crystal	theory	shortest distance to an W atom at the transition state of the lowest-barrier hop [angstrom]	height above the topmost atom of the clean surface at the saddle point of the lowest-barrier hop [angstrom]	net Bader charge at the saddle point of the lowest-energy hopping path [e]	Hirshfeld spin moment (absolute value) of the diffusing adatom at the top of the lowest hopping barrier [μ_B]
Fe monomer on W(211)	PBEsol	2.37	1.14	-0.05	2.61